Calculations on CsPaS3 in Pm-3m, cubic with r2SCAN+rVV10 yield a calculated least direct gap with spin-orbit coupling of 1.18 eV.
Calculations on CoCr3P6Te2O24 in P1, triclinic with r2SCAN+U yield an electrons per atom (filled shells, Co 3d) of 7.2, a band centre from the valence band top (filled shells, Co 3d) of -2.38 eV, an electrons per atom (filled shells, Cr 3d) of 4.0, a band centre from the valence band top (filled shells, Cr 3d) of -2.57 eV, an electrons per atom (filled shells, P 3p) of 1.0 and a band centre from the valence band top (filled shells, P 3p) of -5.97 eV.